First-principles data

Sc2InN3 (Pmmn), (010) surface, 6.8 Å film | HSEsol | computed smallest direct gap 2.546 eV
2H-VSe2 (P63/mmc), sheet, 2 layers | HSE06+D3(BJ) (remark: doubtful) | computed band gap 0.57 eV